Computed values

a free-standing (101) film of 3 cation layers cut from non-polar orthorhombic (Pbcn) HfO2, indexed on a 4.9 × 5.7 × 5.2 Å cell, bare; r²SCAN+rVV10 (remark: not checked against measurements; the film left that phase as it relaxed, and what it became depends on the search; the k-mesh can miss a band edge); ionisation energy (mean of both faces) 7.08 eV; electron affinity E_vac − E_C (avg. of both sides) 2.50 eV; calculated band gap (counting any surface states) 4.59 eV
unsupported 12-cation-layer (011) slab cleaved from ferroelectric o-Hf0.5Zr0.5O2 (Pca21), polar axis: c, ordering: alternate Hf and Zr planes, cell area: 37 Å², adsorbed per face: 3 H2O/cell, positive-to-negative face transfer: 1 H⁺/cell; one-shot HSE06 on r²SCAN+rVV10 orbitals and geometries (remark: not checked against measurements; some molecules are loosely bound and turn easily; sensitive to the arrangement of H; the k-mesh can miss a band edge); ionization energy at the positive polar face 7.22 eV; ionisation energy at the polarisation's negative face 7.19 eV; electron affinity of the positive polar surface 1.57 eV; electron affinity of the negative polar surface 1.54 eV; calculated band gap (counting any surface states) 5.65 eV
unsupported 6-cation-layer (010) slab cleaved from ferroelectric o-ZrO2 (Pca21), clean slab at +1.5% equibiaxial strain, polar axis along [001]; HSE06 on r²SCAN+rVV10 geometries (remark: not checked against measurements; it may have no barrier to the lower form; only metastable; the k-mesh can miss a band edge); ionisation energy (mean of both faces) 8.11 eV; electron affinity E_vac − E_C (avg. of both sides) 3.06 eV; calculated band gap (counting any surface states) 5.05 eV